- α-cristobalite SiO₂(101) with a single-silanol surface concentration of 4.9 × 10¹⁴ cm⁻², reaction O-AlH2(NEtMe2)* + H2O → O-AlH(OH)(NEtMe2)* + H2 (co-reactant's ligand exchange; following O-H* + AlH3(NEtMe2) → O-AlH2(NEtMe2)* + H2; the grafted Al is bonded to one O of the surface), simulation box cross-sectional area: 1.63 nm2: HSE06-D3(BJ)//r2SCAN+rVV10 (remark: not checked against measurements) reactant E_ad (negative for exothermic adsorption) -0.74 eV, E(separated products) − E(separated reactants) -1.42 eV, pre-desorption reaction energy E_rxn (vs. separated reactants) -1.51 eV, energy change on desorption of the product molecule (adsorbed → gas) 0.09 eV